Formula; System; Theory; Remark; Result
O(2×1)/Mo(110) with threefold-hollow adsorption at θ_O = 0.5; "surface Mo atom (bonded to O and 10 Mo, and to Cl of the adsorbate; 1.1 Å below the adsorbate-free surface's top heavy atom; one of 3 alike) beside the adsorbed product of the step HfCl4 → HfCl3* + Cl*, adsorbed at a surface density of 0.89 × 10¹⁴ per cm²"; PBEsol ΔSCF on r2SCAN+rVV10 geometries; "its lab check passed, but had no case like this; the product may have lower forms"; "E_B(Mo 3d5/2) (E_F = 0, calibrated to one experimental line) 228.06 eV; Mo 3d5/2 core-level shift with respect to the substrate line 0.16 eV"
Si(110) with each topmost Si atom capped by a single H; gain peak (mostly the Si-H stretch of SiH bonded to three Si) in the infrared difference spectrum (after less before, reacting groups only, field normal to the surface, 20 cm-1 line width) of the step Si-H* + MoO2Cl2 → Si-MoO2Cl* + HCl, 1.3 nm² per periodic cell; r2SCAN+rVV10; "not checked against measurements; this method's intensities are noisy on Si and Ge, and weak ones by twofold or more; the product may have lower forms"; infrared intensity per cell of a single line as high as the gain peak 8.5 km/mol
hydroxylated m-ZrO2(-111) with 4.5 bridging OH/nm²; "reaction O-H* + Ru(EtCp)2 → O-Ru(EtCp)* + EtCpH (Ru(EtCp)2 = bis(ethylcyclopentadienyl)ruthenium) at a full inhibitor layer of butanal (bound by butanal + H* → C4H9O*; 3.0 per nm²), cell footprint 1.33 nm², gas pressure set to 10 Pa"; transition-state theory on optB88-vdW//r2SCAN+rVV10; "not checked against measurements; from a constrained structure, not a true saddle; the final products' energy is unknown; with estimated vibrations"; "log10 of the net turnover frequency in s⁻¹ at 150 °C, neglecting competing reactions -35.2; log10 of the net turnover frequency in s⁻¹ at 250 °C, neglecting competing reactions -28.8; log10 of the net turnover frequency in s⁻¹ at 350 °C, neglecting competing reactions -24.5"
surface reaction HI* + O* → OH* + I* on the Si-terminated CoSi2(111) surface; -; optB88-vdW//rev-vdW-DF2; not checked against measurements; energy change of the surface reaction, each species adsorbed on its own -1.56 eV
fluorinated silica glass (SiOF) at 7 at.% F (simulated as Si36F8O68); reaction Si-F + HF → Si-F + HF of one molecule with one Si-F bond, at one 1.59 Å bond picked as typical, with the attacked Si bonded to 1 F and 3 O, and the leaving F to 1 Si, with the molecule beside it, before it reacts; r2SCAN+rVV10; the glass is a bond-switching model; "net atomic charge on the attacked Si (Bader) 3.28 e; atoms-in-molecules (AIM) net charge of the leaving fluorine -0.85 e; Bader charge of the molecule-derived F -0.81 e; q_Bader(transferred H) 0.80 e"
2×1-reconstructed Si(001), otherwise H-terminated; "reaction Si2H6(g) → SiH3* + SiH3* (dissociative adsorption; SiH3 goes to the Si atom and SiH3 to the Sn atom) at the two atoms of one dimer (bare Si and bare Sn), in-plane supercell area 2.36 nm²"; HSE06-D3(BJ)//r2SCAN+rVV10 with a ωB97M-V cluster correction; "r2SCAN+rVV10 missed its lab check on barriers; one fragment hasn't reached its own site; other bonds change too"; ΔE‡_rev 0.47 eV
MoCl5 adsorbed on bare α-quartz SiO2(0001), closed by siloxane bridges; coverage 0.70 per nm², intact; r2SCAN+rVV10; -; "nearest nonbonded approach of adsorbate Mo to surface O 3.56 Å; largest change in d(Mo–Cl) from the free to the adsorbed molecule 0.050 Å"
dissociation of SnHCl2 into SnHCl and Cl in the gas phase; -; B2GP-PLYP-D3(BJ)//ωB97X-D3(BJ); not checked against measurements; energy required to break the bond at T = 0 K 2.37 eV